Computed values

r2SCAN meta-GGA predicts that a neutral Te-site vacancy (next to 6 Sb) in a sheet of GeSb2Te4 (28-atom cell, from the pure elements) has a ΔEf of 1.7 eV. optB88-vdW predicts that intermetallic Ti5Tl3 in Cmmm has a near-Fermi-level density of states (DOS, window half-width ≈ 0.4 eV) of 1.245 states/eV per atom, a spin polarisation in the vicinity of the Fermi level of -0.99 % and a maximum local spin moment of 0.443 μ_B.